{"compound": "fluorinated wurtzite ZnO(10-10), with 11.9 F per nm²", "system": "surface Zn atom (bonded to 3 O, and to Cl of the adsorbate; 2.6 Å below the adsorbate-free surface's top heavy atom) beside reacted TiCl4 (split into Cl3Ti (on F, O and Zn) and Cl (on Zn)), coverage 0.75 per nm²", "method": "HSE06 ΔSCF on r2SCAN+rVV10 geometries", "remark": "its lab check passed, but had no case like this; the surface is metastable, as it has a lower form; its calibration, in a metal, may not carry over; other products may be lower", "binding energy Eb of the zinc 2p3/2 level with respect to the vacuum level of the surface without adsorbates (calibrated to one measured line) [eV]": 1028.37}
{"compound": "bare Cu₂O (111) substrate", "system": "Zn atom (in C2H5Zn; bonded to C, and to 2 O and Cu of the surface) of reacted ZnEt2 (split into C2H5Zn (on Cu and O) and C2H5O (with O from the slab, with no bond to the surface)), coverage 0.81 per nm²", "method": "PBEsol ΔSCF on r2SCAN+rVV10 geometries", "remark": "its lab check passed, but had no case like this; another termination may be more stable; the surface is metastable, as it has a lower form; includes a rearrangement of the slab; its calibration, in a metal, may not carry over; other products may be lower", "binding energy Eb of the zinc 2p3/2 level with respect to the vacuum level of the surface without adsorbates (calibrated to one measured line) [eV]": 1026.91}
{"compound": "uncovered (100) face of Si₀.₅Ge₀.₅, reconstructed into asymmetric dimers with primitive (2×2) periodicity", "system": "Zn atom (in C2H5Zn; bonded to C, and to Ge of the surface) of reacted ZnEt2 (split into C2H5Zn (on Ge) and C2H5 (on Si)), coverage 0.82 per nm²", "method": "PBEsol ΔSCF on r2SCAN+rVV10 geometries", "remark": "its lab check passed, but had no case like this; one random arrangement of the alloy; its calibration, in a metal, may not carry over; other products may be lower", "binding energy Eb of the zinc 2p3/2 level with respect to the vacuum level of the surface without adsorbates (calibrated to one measured line) [eV]": 1027.31}
{"compound": "bare zinc-blende ZnS(110)", "system": "surface Zn atom (bonded to 3 S, and to N of the adsorbate; level with the adsorbate-free surface's top heavy atom) beside intact adsorbed SiMe3(NMe2), coverage 0.82 per nm²", "method": "PBEsol ΔSCF on r2SCAN+rVV10 geometries", "remark": "its lab check passed, but had no case like this; its calibration, in a metal, may not carry over", "binding energy Eb of the zinc 2p3/2 level with respect to the vacuum level of the surface without adsorbates (calibrated to one measured line) [eV]": 1026.98}
{"compound": "non-crystalline InGaZnO₄ carrying 6.9 OH per nm² of surface", "system": "surface Zn atom (bonded to 4 O; 2.6 Å below the adsorbate-free surface's top heavy atom) beside the adsorbed product of the step O-H* + O-ZrCl3* → (O)2ZrCl2* + HCl (earlier: ZrCl4 binds at O-H and loses Cl as HCl), coverage 0.86 per nm²", "method": "HSE06 ΔSCF on r2SCAN+rVV10 geometries", "remark": "its lab check passed, but had no case like this; one small patch, and a learned potential made the glass; the surface is metastable, as it has a lower form; its calibration, in a metal, may not carry over; the product may have lower forms", "binding energy Eb of the zinc 2p3/2 level with respect to the vacuum level of the surface without adsorbates (calibrated to one measured line) [eV]": 1026.16}
{"compound": "α-cristobalite SiO2(101) with 4.9 single silanols per nm²", "system": "Zn atom (in CH2Zn; bonded to C, and to O of the surface) of the adsorbed product of the step O-ZnMe* + H → O-Zn(CH2)* + H2 (earlier: ZnMe2 binds at O-H and loses Me as CH4), coverage 0.61 per nm²", "method": "r2SCAN ΔSCF on r2SCAN+rVV10 geometries", "remark": "its lab check passed, but had no case like this; its calibration, in a metal, may not carry over; the product may have lower forms", "binding energy Eb of the zinc 2p3/2 level with respect to the vacuum level of the surface without adsorbates (calibrated to one measured line) [eV]": 1028.50}